DFT results

According to rev-vdW-DF2, the band of the torsion of OH bonded to Si (2 modes per cell) at the reacting site before the step Hf-O-H* + SiCl4 → Hf-O-SiCl3* + HCl (earlier: HfCl4 binds at O-H and loses Cl as HCl, then H2O replaces the grafted group's Cl with OH, releasing HCl (three times)) on hydroxylated α-cristobalite SiO2(101) (single silanols, 4.9 OH/nm²) (1.6 nm² cell) (remark: not checked against measurements) has an infrared intensity (per cell, field normal to the surface) of 34 km/mol.
At the PBEsol level, the band of the symmetric N-H stretch of NH2 bonded to Hf and Si (one mode per cell) at the reacting site after the step N-H* + HfCl4 → N-HfCl3* + HCl on NH2/H-terminated Si(100)-(2×1) (one of each per dimer, all NH2 on the same side of the dimer row) (1.2 nm² cell) (remark: not checked against measurements; the product may have lower forms; rough, from few k-points) shows an infrared intensity (per cell, summed over both in-plane directions) of 34 km/mol.